We ran r²SCAN on orthorhombic LaAl2N3 in Cmc21 and found that its average volume per atom is 13.2 Å^3/atom.

We ran HSE06 on rhombohedral ordered CdSe0.5S0.5 in R3m and found that its calculated direct band gap is 1.62 eV.